r²SCAN+rVV10 run on digallium tritelluride (Ga₂Te₃) (space group Cc, no. 9) finished: volume = 31 Å³/atom
r²SCAN+rVV10 run on CuZn3AlS5 (space group P1) finished: density = 3.92 g/cm³, energy above competing phases = 10 meV/atom, cohesive energy = 3.79 eV/atom
r²SCAN+rVV10 run on BiSbTe (space group Pnma, no. 62) finished: density = 7.67 g/cm³, energy above competing phases = 64 meV/atom, cohesive energy = 2.70 eV/atom
r²SCAN run on Zr3CdC2 (space group P63/mmc) finished: volume = 17 Å³/atom